Calculated properties

Br2Pd in Pnma, no. 62 / hybrid DFT (HSE06) / calculated E_gap: 2.0 eV
La6MgIn in P-6m2 / DFT (r2SCAN) / calculated E_gap: 0.0 eV
As2Be3 in Ia-3, no. 206 / hybrid DFT (HSE06) / calculated E_gap: 1.3 eV
MgSi9C9 in P3m1 / DFT-PBEsol / calculated E_gap: 1.1 eV
CaCuGeLiS4 in Pc, no. 7 / DD-RSH-CAM with spin-orbit coupling / calculated E_gap: 4.1 eV
Cd2NaTe4Y in P-3m1, no. 164 / hybrid DFT (HSE06) / calculated E_gap: 1.8 eV
Bi2O8SiTe in P-1, no. 2 / r²SCAN+rVV10 / calculated E_gap: 3.2 eV
InPSi2 in P2_1, no. 4 / r²SCAN+rVV10 / calculated E_gap: 1.0 eV
CaO6V2 in I4mm, no. 107 / GW (G₀W₀@r²SCAN) / calculated E_gap: 1.3 eV
C10H17 in P-1, no. 2 / HSE06+D3 / calculated E_gap: 3.4 eV
As2Se3 in C2/m, no. 12 / HSE06+D3 / calculated E_gap: 1.0 eV; vs experiment: As2Se3 (amorphous): optical gap = 1.76 eV (300 K, liquid quenched)
Na2SrMg2Ge2 in R-3m / HSE06+D3 / calculated E_gap: 0.2 eV
Al4CuScSiTi in Pmm2, no. 25 / DFT-PBEsol / calculated E_gap: 0.0 eV
Cu2RaSnTe4 in P3_121, no. 152 / hybrid DFT (HSE06) / calculated E_gap: 1.0 eV
ordered Cd0.5Zn0.5Sb2 in P4_1, no. 76 / hybrid DFT (HSE06) / calculated E_gap: 1.2 eV
Ge5P6 in C2/m, no. 12 / hybrid DFT (HSE06) / calculated E_gap: 1.6 eV